{"formula": "AlScCl6", "case": "freestanding sheet, strained +3% along both in-plane axes", "xc": "DFT (LDA)", "calculated bandgap [eV]": 3.58}
{"formula": "Au2Mg2Ba", "sg": "I4/mmm", "case": "-0.75% [001] uniaxial strain", "xc": "DFT (r2SCAN)", "calculated bandgap [eV]": 0.00}